Task: estimate the r2SCAN-D4/SMD//B3LYP-D4 result for the cleavage of the Si–Br bond by water, assisted by H3PO4, in the Si(SiH3)3–Br cluster model of halogen-etched silicon in aqueous solution (3 further explicit waters, etchant at 1 mol/L, associative path) (remark: this method missed its lab check; no saddle was found, so a constrained structure stands in for it).
Answer: Gibbs energy of the first transition state relative to the separated reactants (Si-O forms, 25 °C) 36.8 kJ/mol

Q: What does PBEsol give for polar orthorhombic (Pca21) HfO2 with Gd on 6.25% of the cation sites and compensating vacancies on 1.56% of the O sites ((001) film at -1% biaxial strain, one quasi-random Hf30Gd2O63 cell, uniform polarization reversal with oxygen crossing the cation planes, through Pbcm) (remark: the same calculation in r2SCAN+rVV10 missed its lab check; real films switch at far lower fields)?
A: The intrinsic coercive field from the path's steepest slope (forward) is 19.5 MV/cm and the intrinsic coercive field from the path's steepest slope (backward) is 18.9 MV/cm.